First-principles data

Task: estimate the rev-vdW-DF2//r2SCAN+rVV10 result for ClF3 on an initially clean (10-10) surface of AlN (coverage 1.08 per nm², reacted: split into Cl (on N) and 3 × F (on Al), 3 Cl-F bonds opened) (remark: not checked against measurements).
Answer: ΔE_ads, reactive, from the gas phase (exothermic < 0) -10.20 eV

Task: estimate the ωB97M-V//r2SCAN+rVV10 result for hexafluoroacetylacetone (enol) adsorbed on Si(100)-(2×1), with one H on each dimer atom (coverage 0.85 per nm², reacted: C5H3O2F6 (with H from the surface, on Si)) (remark: not checked against measurements; other products may be lower).
Answer: ΔE_ads, reactive, from the gas phase (exothermic < 0) -1.91 eV

Q: What does RPBE-D3//r2SCAN+rVV10 give for SiMe3Cl adsorbed on amorphous InGaZnO4 with 6.9 OH per nm² (coverage 0.86 per nm², reacted: split into SiC3H9 (on O) and Cl (on In), 1 Si-Cl bond opened) (remark: not checked against measurements; one small patch, and a learned potential made the glass; the surface is metastable, as it has a lower form; other products may be lower)?
A: The ΔE_ads, reactive, from the gas phase (exothermic < 0) is -1.52 eV.

Task: estimate the rev-vdW-DF2//r2SCAN+rVV10 result for CF2 on a-SiO2 with 2.1 Me3SiO and 2.1 OH per nm² (coverage 0.69 per nm², reacted: CHF2 (with H from the surface, on C)) (remark: not checked against measurements; one small patch, and a learned potential made the glass; the surface is metastable, as it has a lower form; other products may be lower).
Answer: ΔE_ads, reactive, from the gas phase (exothermic < 0) -2.73 eV

Q: What does r2SCAN+rVV10 give for HCl on hydroxylated monoclinic HfO2(-111) with 2.3 terminal and 2.3 bridging OH per nm² (coverage 0.76 per nm², reacted: split into Cl (on Hf) and H (on O), 1 Cl-H bond opened) (remark: not checked against measurements; other products may be lower)?
A: The ΔE_ads, reactive, from the gas phase (exothermic < 0) is -1.68 eV.

Q: What does RPBE-D3//r2SCAN+rVV10 give for Ti(NMe2)4 adsorbed on β-Si3N4(0001) with 6.0 OH and 6.0 NH per nm² (coverage 0.67 per nm², reacted: TiC8H25N4 (with H from the surface, on O)) (remark: not checked against measurements; the surface is metastable, as it has a lower form; other products may be lower)?
A: The ΔE_ads, reactive, from the gas phase (exothermic < 0) is -1.50 eV.

Task: estimate the rev-vdW-DF2 result for N2O on an initially clean (110) surface of NiAl (coverage 1.08 per nm², reacted: split into N2 (on Ni) and O (on Al and Ni), 1 N-O bond opened) (remark: the same calculation in r2SCAN+rVV10 missed its lab check; other products may be lower).
Answer: ΔE_ads, reactive, from the gas phase (exothermic < 0) -3.73 eV

Task: estimate the HSE06-D3//r2SCAN+rVV10 result for Sn(NMe2)4 adsorbed on Ge(100)-(2×1), with one Cl on each dimer atom (coverage 0.78 per nm², reacted: split into SnC6H18N3Cl (with Cl from the surface, unbound) and C2H6N (on Ge), 1 Sn-N bond opened) (remark: not checked against measurements; other products may be lower).
Answer: ΔE_ads, reactive, from the gas phase (exothermic < 0) -1.23 eV

Q: What does r2SCAN+rVV10 give for SiH3(NiPr2) on p(2×2)-O/Ir(111), 0.25 ML O in fcc hollows (coverage 0.98 per nm², reacted: split into SiC6H14N (on Ir and O), 2 × H (on Ir) and OH (with O from the surface, unbound), 3 Si-H bonds opened) (remark: not checked against measurements; other products may be lower)?
A: The ΔE_ads, reactive, from the gas phase (exothermic < 0) is -5.06 eV.

Task: estimate the ωB97M-V//r2SCAN+rVV10 result for NF3 on the clean bixbyite Y2O3(111) surface (coverage 0.52 per nm², reacted: split into NOF (with O from the surface, on Y) and 2 × F (on Y), 2 F-N bonds opened) (remark: not checked against measurements; other products may be lower).
Answer: ΔE_ads, reactive, from the gas phase (exothermic < 0) -6.41 eV

Task: estimate the r2SCAN+rVV10 result for GeH4 on p(2×1)-O/Mo(110), 0.5 ML O in threefold hollows (coverage 0.89 per nm², reacted: split into GeH3 (on Mo) and H (on Mo), 1 Ge-H bond opened) (remark: not checked against measurements; other products may be lower).
Answer: ΔE_ads, reactive, from the gas phase (exothermic < 0) -1.47 eV

Q: What does rev-vdW-DF2//r2SCAN+rVV10 give for SiH3(NEt2) adsorbed on hydroxylated anatase TiO2(001), with 4.7 terminal OH per nm² (coverage 0.78 per nm², reacted: SiC4H14N (with H from the surface, unbound)) (remark: not checked against measurements; the real surface's reconstruction is left out; other products may be lower)?
A: The ΔE_ads, reactive, from the gas phase (exothermic < 0) is -0.99 eV.